DFT results

D022 TaAl3 (I4/mmm), Hg substituting for Al (site 1 of 2), 1 in 27
functional: optB88-vdW
density of states within about 0.4 eV of the Fermi level: 0.208 states/eV per atom

Al₃CuPt₄Sr₂ (P4̄m2), In_Al (4-fold site), site fraction 1/12
functional: MS0
density of states within about 0.4 eV of the Fermi level: 0.432 states/eV per atom

Sc₅S₆ (C2/m)
functional: r2SCAN meta-GGA
density of states within about 0.4 eV of the Fermi level: 0.392 states/eV per atom

fcc Ir (Fm-3m), Hf substituting for Ir, 1 in 27
functional: HSE03
density of states within about 0.4 eV of the Fermi level: 0.707 states/eV per atom